Calculated properties

Within GGA-PBEsol, wurtzite GaN alloyed with La at 8.33% of the cation sites (single-domain (0001) epitaxial film, -1% biaxial strain, alloy modeled by one Ga₄₄La₄N₄₈ SQS) (remark: the same calculation in r2SCAN+rVV10 missed its lab check) is found to have an effective thin-film piezoelectric coefficient d33,f (substrate-clamped, along the surface normal) of 2.41 pm/V.
Within DFT-LDA, polar Pca2₁ ZrO₂ containing Ca on 3.12% of cation sites together with compensating O-site vacancies on 1.56% of O sites ((111) film, +3% biaxial strain, Zr₃₁CaO₆₃ SQS cell, single domain, axis 1 = long axis, axis 3 ∥ P (fluorite reference)) (remark: not checked against measurements) is found to have an effective thin-film piezoelectric coefficient d33,f (substrate-clamped, along the surface normal) of 6.78 pm/V.